First-principles data

Within r2SCAN+rVV10, a Ga atom (in CH3Ga; bonded to C, and to 2 N of the surface) of reacted GaMe3 (split into CH3Ga (on N) and 2 × CH3 (on Si)) on bare β-Si3N4(10-10) (coverage 0.76 per nm²) (remark: other products may be lower) is found to have a Ga–C bond length of 1.92 Å, an interatomic distance of the Ga-N bond (adsorbate to substrate) of 1.89 Å and a vertical distance above the highest heavy atom of the adsorbate-free surface of 1.2 Å.